{"formula": "vacant Si site near the SiO2/Si(001) interface (structural model 3)", "case": "3.3 Å into Si from interface 2, 4-fold Si-coordinated site", "xc": "HSE06 hybrid DFT", "remark": "one site in one model; one charge is only metastable; the defect moves or rebonds away from this site; a nearby site is lower; this method missed its lab check", "trap energy ET − EV for the +2/+1 transition, referenced to the Si valence band [eV]": -0.30, "CTL (+2/+1) depth below the Si CBM [eV]": 1.43, "thermodynamic charge-state transition energy (+2/+1) measured from the valence band top of amorphous SiO2 [eV]": 3.85, "conduction band minimum of amorphous SiO2 minus the (+2/+1) charge transition level [eV]": 3.62}
{"formula": "ordered Hf0.5Zr0.5O2", "sg": "Pc, monoclinic", "case": "V_Zr-V_O associate, polar orthorhombic phase, Hf and Zr in alternate (001) planes, charge -1, spin 1/2, on the O site with 1 Hf and 2 Zr at a mean 2.11 Å, about C1 symmetry, nucleus: O with 2 Zr at 2.07 to 2.15 Å, 1 Hf at 2.19 Å and 1 O at 2.21 Å, 2.21 Å from the atom with the most spin", "xc": "HSE06 hybrid DFT", "remark": "this charge is never the stable one", "p-orbital spin population in the atom's PAW sphere [electrons]": 0.233}
{"formula": "polar orthorhombic ZrO2 (space group 29) with cation-site Yb at 12.5% and compensating O vacancies on 3.12% of the O sublattice", "case": "zero stress, single Zr28Yb4O62 SQS, single domain, axis 1 ∥ long axis, axis 3 ∥ P (fluorite reference)", "xc": "r2SCAN+rVV10", "remark": "not checked against measurements", "stiffness tensor element c44 [GPa]": 32, "stiffness tensor element c55 [GPa]": 57, "stiffness tensor element c66 [GPa]": 89}
{"formula": "Al monomer at a step with a close-packed edge row on Al(100)", "xc": "transition-state theory on r2SCAN+rVV10", "remark": "this method missed its lab check on barriers", "downhill hop rate across the step edge, per path, 25 °C [s⁻¹]": 0.037, "downhill hop rate across the step edge, per path, 100 °C [s⁻¹]": 27, "downhill hop rate across the step edge, per path, 250 °C [s⁻¹]": 50000, "downhill hop rate across the step edge, per path, 400 °C [s⁻¹]": 3.3e+06}
{"formula": "amorphous In-Ga-Zn-O (In:Ga:Zn = 4:1:1)", "case": "In atom (bonded to 5 O at 2.07 to 2.33 Å), quenched, defect-free, sample ID 2", "xc": "r2SCAN meta-GGA", "remark": "such values missed their lab check, which had only other elements; a learned potential made the glass", "¹¹⁵In NMR quadrupolar coupling parameter C_Q [MHz]": -275, "quadrupolar asymmetry parameter ηQ": 0.32}
{"formula": "wurtzite Zn0.67Mg0.33O:Ce with 2.08% cation-site substitution and 2.08% of cation sites vacant for charge compensation", "case": "zero stress, single Zn30Mg16CeO48 SQS, monodomain state", "xc": "r2SCAN+rVV10", "clamped-ion term e33^(0) [C/m2]": -0.49, "e33^int [C/m2]": 2.05, "clamped-ion elastic modulus C33 [GPa]": 293}
{"formula": "rutile SnO2", "sg": "P42/mnm", "case": "vacancy of O next to a vacancy of Sn, charge -1, spin 1/2, about C1 symmetry, nucleus: Sn with 6 O at 2.02 to 2.08 Å, 2.07 Å from the atom with the most spin", "xc": "DD-PBE0 on HSE06 geometries", "remark": "the isotropic part lacks core polarization", "¹¹⁹Sn isotropic hyperfine parameter [MHz]": 232, "axial component b of the tin-119 hyperfine tensor (A∥ = A_iso + 2b) [MHz]": 5.36}
{"formula": "gaseous SOF2⁻", "case": "doublet, anion of: thionyl fluoride", "xc": "ωB97X-D3(BJ)", "harmonic normal-mode frequency no. 1 of 6 counted from the lowest [1/cm]": 195, "harmonic normal-mode frequency no. 2 of 6 counted from the lowest [1/cm]": 272, "harmonic normal-mode frequency no. 3 of 6 counted from the lowest [1/cm]": 357, "harmonic normal-mode frequency no. 4 of 6 counted from the lowest [1/cm]": 409, "harmonic normal-mode frequency no. 5 of 6 counted from the lowest [1/cm]": 473, "harmonic normal-mode frequency no. 6 of 6 counted from the lowest [1/cm]": 1185}